Calculated properties

compound	case	theory	remark	maximum guest harmonic frequency in the frozen-host approximation [1/cm]	harmonic wavenumber ν̃ of the 2nd highest guest mode in a rigid glass matrix [1/cm]	3rd highest harmonic vibrational wavenumber of the guest in the rigid glass [1/cm]	harmonic wavenumber ν̃ of the 4th highest guest mode in a rigid glass matrix [1/cm]	harmonic wavenumber ν̃ of the 5th highest guest mode in a rigid glass matrix [1/cm]
borophosphosilicate glass with three B and two P to 14 Si (modelled as Si28B6P4O75)	one H2 molecule, at one cell's lowest site, centred 3.06 Å from the nearest atom of the undisturbed glass, closest contact H to O 2.73 Å, at rest	r²SCAN+rVV10	the glass is a bond-switching model	4340	330	230	210	190